When an O atom (of a hydroxyl; neighbours Ga at 1.88 Å (which has 4 O), In at 2.14 Å (5 O); H at 1.002 Å; 1.0 Å from the defect) at interstitial H (charge -1; as a hydroxyl; nearest metals Ga at 2.4 Å, Zn at 2.7 Å, In at 2.7 Å, In at 2.9 Å and Ga at 2.9 Å) in reduced-density amorphous InGaZnO4 (ρ = 4.75 g cm⁻³) is calculated with HSE06 ΔSCF on r²SCAN geometries (remark: a learned potential made the glass; it may ionize in a larger cell; metals trap two of the electrons, and in HSE06 such forms are almost never as stable as charge +1; without the cell's charged background, about 0.2 eV higher per unit of positive charge), the E_B(O 1s) − ⟨E_B(O 1s, defect-free film)⟩ is 0.65 eV.
We ran ωB97M-V//r²SCAN+rVV10 on the ligand transfer F* + Ga(CH3)3 → CH3* + GaF(CH3)2, which hands CH3 to a top Si atom (originally bonded to 3 O and 1 F) on α-cristobalite SiO2(101) with 4.9 F atoms per nm² (1.63 nm² cell) (remark: not checked against measurements) and found that its E_ads of the reactant prior to reaction (more negative = stronger binding) is -0.42 eV, its energy of the separated products relative to the separated reactants is 0.02 eV, its reaction energy from the separated reactants to the adsorbed products, before desorption is -0.37 eV and its E_des of the gaseous product is 0.39 eV.
We ran HSE06 + one-dimensional multiphonon theory on an O vacancy defect in o-hafnium(IV) oxide (space group Pca2_1) (on the O site with 4 Hf neighbours at a mean 2.18 Å, net spin 0 μB at charge 0 and 1 μB at charge -1) (remark: such values missed their lab check badly, and real capture can be far faster) and found that its direct multiphonon electron capture cross-section at 300 K, charge state 0 is 9.8e-15 cm², its direct multiphonon electron capture cross-section at 150 K, charge state 0 is 1.6e-14 cm², its direct multiphonon electron capture cross-section at 450 K, charge state 0 is 7.1e-15 cm², its C_n (300 K, direct multiphonon capture, defect charge q = 0 before capture) is 8.3e-08 cm³/s and its activation energy of the electron capture cross-section near 300 K, charge state 0 is -0.02 eV.
When cleavage fracture on a (0001) plane decorated with Sc_Ru substitutional defects in elemental ruthenium (space group P6_3/mmc) (3.95 Sc per nm² or 1 per 4 primitive cells of the plane, neutral cell, cut between atomic planes 2.13 Å apart, with Sc on the relaxed surface after cleaving) is calculated with DFT-r2SCAN, the E_vac − E_F (of the face with Sc) is 4.19 eV.
We ran RPBE on rescaled r²SCAN geometries on an isolated [111] wire in vacuum, 0.94 nm in diameter, of molybdenum (space group Im-3m) (12 atoms per repeat) (remark: functionals differ widely on its moments) and found that its highest atom-resolved magnetic moment is 0.00 Bohr magnetons.